DFT results

We ran r2SCAN on La2O2(CN2) (lanthanum oxycyanamide) (space group P-3m1) and found that its electronic permittivity is 3.96, its lowest optical vibration at Γ is 89 cm⁻¹ and its highest vibration at Γ, with the longitudinal shift is 2190 cm⁻¹.
When SiOTe (space group Cmc21) is calculated with r2SCAN, the electronic permittivity is 4.94.
We ran r2SCAN on CsZnF3 (cesium trifluorozincate) (space group P6_3/mmc) and found that its electronic permittivity is 2.26, its lowest optical vibration at Γ is 31 cm⁻¹ and its highest vibration at Γ, with the longitudinal shift is 437 cm⁻¹.
We ran r2SCAN on KCdScTe3 (space group Cmcm) and found that its electronic permittivity is 7.18, its lowest optical vibration is 35 cm⁻¹, its highest vibration at Γ, with the longitudinal shift is 230 cm⁻¹, its largest principal Born charge of Sc is 5.03 e and its largest principal refractive index is 2.88.
When AlOI (aluminum oxide iodide) (space group Pmmn) is calculated with r2SCAN, the electronic permittivity is 4.18.
When BiSbS2I2 (space group P2_1/m) is calculated with r2SCAN, the electronic permittivity is 8.83.
When Rb2U3O8(IO3)4 (space group P-1) is calculated with r2SCAN, the electronic permittivity is 3.65, the lowest optical vibration at Γ is 42 cm⁻¹, the highest vibration at Γ, with the longitudinal shift is 934 cm⁻¹, the lowest polar vibration is 42 cm⁻¹ and the static birefringence is 2.26.
We ran r2SCAN on Be2Sb2O5 (space group C2/c) and found that its electronic permittivity is 5.27, its lowest optical vibration at Γ is -205 cm⁻¹ and its highest vibration at Γ, with the longitudinal shift is 1011 cm⁻¹.